PBEsol gives H in an interstitial position in zinc-blende GaP (#216) (in the lowest form on its migration path) (remark: not checked against measurements) a lowest eigenvalue of the elastic dipole tensor in charge state +1, with the Fermi level at the VBM (positive for lattice expansion) of 4.9 eV, a P2 (principal elastic dipole components ordered P1 ≤ P2 ≤ P3, positive = expansive), q = +1, EF = E_VBM of 4.9 eV and an elastic dipole tensor, max. principal value (q = +1, EF at VBM, > 0 for expansion) of 9.1 eV.
HSE06 predicts that the N-H pair (N(O)–H(i)) in rock-salt MgO (in its lowest form at each charge) (remark: the pair may not be bound; not checked against measurements) has a lowest eigenvalue of the elastic dipole tensor in charge state -2, with the Fermi level at the VBM (positive for lattice expansion) of 16.5 eV, a P2 (principal elastic dipole components ordered P1 ≤ P2 ≤ P3, positive = expansive), q = -2, EF = E_VBM of 18.7 eV and an elastic dipole tensor, max. principal value (q = -2, EF at VBM, > 0 for expansion) of 19.8 eV.
PBEsol gives the B-vacancy pair (B(Si)–Vac(Si)) in c-Si (in the lowest form on its migration path) (remark: a rival form or path lies close; the same calculation in r2SCAN missed its lab check) a minimum principal component of the elastic dipole tensor for q = 0 (positive = expansive) of -26.1 eV, a second-largest principal component of the elastic dipole tensor for charge state 0 (positive if the defect expands the lattice) of -13.3 eV and a P1 in the 0 charge state (elastic dipole principal values ordered P1 ≥ P2 ≥ P3, positive for dilatation of the crystal) of -7.8 eV.
DD-r2SCAN predicts that the C-C pair (C(i)–C(i)) in C (#227) (in its lowest form at each charge) has a minimum principal component of the elastic dipole tensor for q = 0 (positive = expansive) of 24.1 eV, a second-largest principal component of the elastic dipole tensor for charge state 0 (positive if the defect expands the lattice) of 58.2 eV and a P1 in the 0 charge state (elastic dipole principal values ordered P1 ≥ P2 ≥ P3, positive for dilatation of the crystal) of 86.2 eV.
HSE06 gives B on Si's site next to P on Si's site in β-Si3N4 (P63/m) (in its lowest form at each charge) (remark: the pair may not be bound; not checked against measurements) a lowest eigenvalue of the elastic dipole tensor in charge state -2, with the Fermi level at the VBM (positive for lattice expansion) of -15.8 eV, a P2 (principal elastic dipole components ordered P1 ≤ P2 ≤ P3, positive = expansive), q = -2, EF = E_VBM of -6.0 eV and an elastic dipole tensor, max. principal value (q = -2, EF at VBM, > 0 for expansion) of -2.0 eV.
HSE06 gives Sb replacing Hf in zircon-type HfSiO4 (in its lowest form at each charge) (remark: not checked against measurements) a lowest eigenvalue of the elastic dipole tensor in charge state +1, with the Fermi level at the VBM (positive for lattice expansion) of -7.5 eV, a P2 (principal elastic dipole components ordered P1 ≤ P2 ≤ P3, positive = expansive), q = +1, EF = E_VBM of -7.5 eV and an elastic dipole tensor, max. principal value (q = +1, EF at VBM, > 0 for expansion) of -4.1 eV.
HSE06 predicts that the Ge-H pair (Ge(Al)–H(i)) in wurtzite AlN (in its lowest form at each charge) (remark: the pair may not be bound; not checked against measurements) has a lowest eigenvalue of the elastic dipole tensor in charge state -2, with the Fermi level at the VBM (positive for lattice expansion) of 11.5 eV, a P2 (principal elastic dipole components ordered P1 ≤ P2 ≤ P3, positive = expansive), q = -2, EF = E_VBM of 20.0 eV and an elastic dipole tensor, max. principal value (q = -2, EF at VBM, > 0 for expansion) of 23.8 eV.
DD-r2SCAN gives the H-H pair (H(i)–H(i)) in alpha-Al2O3 (#167) (in its lowest form at each charge) (remark: not checked against measurements) a lowest eigenvalue of the elastic dipole tensor in charge state +2, with the Fermi level at the VBM (positive for lattice expansion) of 3.9 eV, a P2 (principal elastic dipole components ordered P1 ≤ P2 ≤ P3, positive = expansive), q = +2, EF = E_VBM of 6.3 eV and an elastic dipole tensor, max. principal value (q = +2, EF at VBM, > 0 for expansion) of 28.9 eV.
r²SCAN predicts that Pd on Zr's site in monoclinic ZrO2 (P21/c) (in its lowest form at each charge) (remark: not checked against measurements) has a minimum principal component of the elastic dipole tensor for q = 0 (positive = expansive) of -10.5 eV, a second-largest principal component of the elastic dipole tensor for charge state 0 (positive if the defect expands the lattice) of -1.4 eV and a P1 in the 0 charge state (elastic dipole principal values ordered P1 ≥ P2 ≥ P3, positive for dilatation of the crystal) of 3.9 eV.
HSE06 gives C on O's site next to interstitial Li in β-Ga2O3 (C2/m) (in its lowest form at each charge) (remark: not checked against measurements) a lowest eigenvalue of the elastic dipole tensor in charge state +1, with the Fermi level at the VBM (positive for lattice expansion) of -3.3 eV, a P2 (principal elastic dipole components ordered P1 ≤ P2 ≤ P3, positive = expansive), q = +1, EF = E_VBM of 14.3 eV and an elastic dipole tensor, max. principal value (q = +1, EF at VBM, > 0 for expansion) of 20.0 eV.
HSE06 predicts that the Si-N pair (Si(Hf)–N(i)) in monoclinic HfO2 (in its lowest form at each charge) (remark: not checked against measurements) has a lowest eigenvalue of the elastic dipole tensor in charge state +1, with the Fermi level at the VBM (positive for lattice expansion) of -2.2 eV, a P2 (principal elastic dipole components ordered P1 ≤ P2 ≤ P3, positive = expansive), q = +1, EF = E_VBM of 5.7 eV and an elastic dipole tensor, max. principal value (q = +1, EF at VBM, > 0 for expansion) of 9.7 eV.
DD-r2SCAN gives Al replacing Zr in ordered Hf0.5Zr0.5O2 (#7) (an ordered alloy, in its lowest form at each charge) (remark: not checked against measurements) a lowest eigenvalue of the elastic dipole tensor in charge state -1, with the Fermi level at the VBM (positive for lattice expansion) of -9.0 eV, a P2 (principal elastic dipole components ordered P1 ≤ P2 ≤ P3, positive = expansive), q = -1, EF = E_VBM of -6.6 eV and an elastic dipole tensor, max. principal value (q = -1, EF at VBM, > 0 for expansion) of 4.0 eV.
DD-r2SCAN predicts that the Si-vacancy pair (Si(Y)–Vac(O)) in cubic Y2O3 (#206) (in its lowest form at each charge) (remark: the supercell may bias an open shell's anisotropy; not checked against measurements) has a lowest eigenvalue of the elastic dipole tensor in charge state +2, with the Fermi level at the VBM (positive for lattice expansion) of -15.6 eV, a P2 (principal elastic dipole components ordered P1 ≤ P2 ≤ P3, positive = expansive), q = +2, EF = E_VBM of -13.4 eV and an elastic dipole tensor, max. principal value (q = +2, EF at VBM, > 0 for expansion) of -9.2 eV.
HSE06 gives the Sn-Zn pair (Sn(In)–Zn(Ga)) in InGaZnO4 (#10) (with its cations ordered, in its lowest form at each charge) (remark: not checked against measurements) a minimum principal component of the elastic dipole tensor for q = 0 (positive = expansive) of -0.2 eV, a second-largest principal component of the elastic dipole tensor for charge state 0 (positive if the defect expands the lattice) of 1.1 eV and a P1 in the 0 charge state (elastic dipole principal values ordered P1 ≥ P2 ≥ P3, positive for dilatation of the crystal) of 3.0 eV.
PBEsol gives the O-vacancy pair (O(S)–Vac(S)) in zinc-blende ZnS (#216) (in the lowest form on its migration path) (remark: a rival form or path lies close; not checked against measurements) a minimum principal component of the elastic dipole tensor for q = 0 (positive = expansive) of -21.2 eV, a second-largest principal component of the elastic dipole tensor for charge state 0 (positive if the defect expands the lattice) of -21.0 eV and a P1 in the 0 charge state (elastic dipole principal values ordered P1 ≥ P2 ≥ P3, positive for dilatation of the crystal) of -12.8 eV.
HSEsol predicts that the F-Mg pair (F(O)–Mg(In)) in bixbyite In2O3 (in its lowest form at each charge) (remark: not checked against measurements) has a minimum principal component of the elastic dipole tensor for q = 0 (positive = expansive) of -4.4 eV, a second-largest principal component of the elastic dipole tensor for charge state 0 (positive if the defect expands the lattice) of -3.6 eV and a P1 in the 0 charge state (elastic dipole principal values ordered P1 ≥ P2 ≥ P3, positive for dilatation of the crystal) of -2.9 eV.
PBEsol predicts that the Ru-vacancy pair (Ru(Al)–Vac(Al)) in fcc Al (in the lowest form on its migration path) (remark: a rival form or path lies close; this method missed its lab check) has a lowest principal elastic dipole moment (positive sign: defect expands the lattice) of -8.2 eV, an intermediate eigenvalue of the elastic dipole tensor (positive for lattice expansion) of -8.2 eV and an elastic dipole tensor, max. principal value (> 0 for expansion) of -7.0 eV.
r²SCAN gives the F-vacancy pair (F(O)–Vac(O)) in hexagonal GeO2 (in the lowest form on its migration path) (remark: a rival form or path lies close; not checked against measurements) a lowest eigenvalue of the elastic dipole tensor in charge state +1, with the Fermi level at the VBM (positive for lattice expansion) of -4.2 eV, a P2 (principal elastic dipole components ordered P1 ≤ P2 ≤ P3, positive = expansive), q = +1, EF = E_VBM of -3.8 eV and an elastic dipole tensor, max. principal value (q = +1, EF at VBM, > 0 for expansion) of 1.4 eV.
r²SCAN gives interstitial Co in 4H-SiC (P63mc) (in its lowest form at each charge) (remark: not checked against measurements) a lowest eigenvalue of the elastic dipole tensor in charge state -1, with the Fermi level at the VBM (positive for lattice expansion) of 9.9 eV, a P2 (principal elastic dipole components ordered P1 ≤ P2 ≤ P3, positive = expansive), q = -1, EF = E_VBM of 9.9 eV and an elastic dipole tensor, max. principal value (q = -1, EF at VBM, > 0 for expansion) of 14.7 eV.
HSE06 predicts that Ag in an interstitial position in low quartz (SiO2) (in its lowest form at each charge) (remark: the supercell may bias an open shell's anisotropy; not checked against measurements) has a lowest eigenvalue of the elastic dipole tensor in charge state +2, with the Fermi level at the VBM (positive for lattice expansion) of -0.5 eV, a P2 (principal elastic dipole components ordered P1 ≤ P2 ≤ P3, positive = expansive), q = +2, EF = E_VBM of -0.4 eV and an elastic dipole tensor, max. principal value (q = +2, EF at VBM, > 0 for expansion) of 5.2 eV.
DD-r2SCAN predicts that the H-H pair (H(i)–H(i)) in A-La2O3 (in its lowest form at each charge) (remark: not checked against measurements) has a lowest eigenvalue of the elastic dipole tensor in charge state +2, with the Fermi level at the VBM (positive for lattice expansion) of 9.4 eV, a P2 (principal elastic dipole components ordered P1 ≤ P2 ≤ P3, positive = expansive), q = +2, EF = E_VBM of 11.5 eV and an elastic dipole tensor, max. principal value (q = +2, EF at VBM, > 0 for expansion) of 16.3 eV.
r²SCAN gives the N-vacancy pair (N(O)–Vac(O)) in rutile SnO2 (in its lowest form at each charge) (remark: not checked against measurements) a lowest eigenvalue of the elastic dipole tensor in charge state +1, with the Fermi level at the VBM (positive for lattice expansion) of -1.8 eV, a P2 (principal elastic dipole components ordered P1 ≤ P2 ≤ P3, positive = expansive), q = +1, EF = E_VBM of 6.7 eV and an elastic dipole tensor, max. principal value (q = +1, EF at VBM, > 0 for expansion) of 8.2 eV.
RPBE gives the Zn-vacancy pair (Zn(Ti)–Vac(Ti)) in α-Ti (#194) (in the lowest form on its migration path) (remark: a rival form or path lies close; the same calculation in PBEsol missed its lab check) a lowest principal elastic dipole moment (positive sign: defect expands the lattice) of -7.8 eV, an intermediate eigenvalue of the elastic dipole tensor (positive for lattice expansion) of -6.4 eV and an elastic dipole tensor, max. principal value (> 0 for expansion) of -4.7 eV.
HSE06 gives Mn in an interstitial position in sinoite (Si2N2O) (in the lowest form on its migration path) (remark: the supercell may bias an open shell's anisotropy; not checked against measurements) a lowest eigenvalue of the elastic dipole tensor in charge state +2, with the Fermi level at the VBM (positive for lattice expansion) of -9.3 eV, a P2 (principal elastic dipole components ordered P1 ≤ P2 ≤ P3, positive = expansive), q = +2, EF = E_VBM of -8.4 eV and an elastic dipole tensor, max. principal value (q = +2, EF at VBM, > 0 for expansion) of -5.9 eV.